Crystal & Symmetry & System & Functional & Shortest W–O separation, defect charge -1 [Å] & W displacement from the ideal lattice site, charge state -1 [Å] & Shortest W–O separation, defect charge -3 [Å] & W displacement from the ideal lattice site, charge state -3 [Å] & Shortest W–O separation, defect charge -4 [Å] & W displacement from the ideal lattice site, charge state -4 [Å] \\
\hline
ordered Hf0.5Zr0.5O2 & P2_1, no. 4 & W substituting for Zr, an ordered alloy & HSE06 & 2.06 & 0.32 & 2.03 & 0.74 & 2.04 & 0.84 \\